{"formula": "MgBeSi2P4", "sg": "I-4, no. 82", "xc": "Boltzmann equation in r2SCAN", "off-diagonal fraction κOD/κL at 300 K (BTE, r2SCAN) [%]": 0.25, "highest-to-lowest directional ratio of lattice thermal conductivity κl at 300 K obtained by solving the BTE with r2SCAN force constants": 1.03, "r2SCAN BTE phonon thermal conductivity κph in the direction of poorest heat conduction at 300 K [W m⁻¹ K⁻¹]": 35.91, "mean fractional phonon linewidth ⟨Γ/ω⟩ at T = 300 K from r²SCAN [%]": 0.4, "average κL at 300 K (BTE, r2SCAN) [W m⁻¹ K⁻¹]": 36.30}